DFT results

Calculations on substitutional Ta at the Ru site of the Σ5 (310)[001] symmetric tilt grain boundary in CsCl-type RuAl (solute coverage of one atom per 0.84 nm²) with GGA-PBEsol (remark: not checked against measurements) yield a Rice-Wang change in the work of separation per solute atom (negative if embrittling) (solute at its most stable site on either fracture surface) of -0.45 eV.
With r2SCAN+rVV10, we obtain for a C atom (bonded to 3 F and C; one of 2 alike) of intact adsorbed hexafluoroacetylacetone (enol) on amorphous InGaZnO4 with a surface OH density of 6.9 nm⁻² (at a coverage of 0.86/nm²) (remark: one small patch, and a learned potential made the glass; the surface is metastable, as it has a lower form; at best metastable, as a reacted form is lower; a bond of the surface opens) a shortest bond length C-F of 1.33 Å, a longest bond length C-F of 1.36 Å, a bond length C-C of 1.54 Å and a height above the adsorbate-free surface's top heavy atom of 1.7 Å.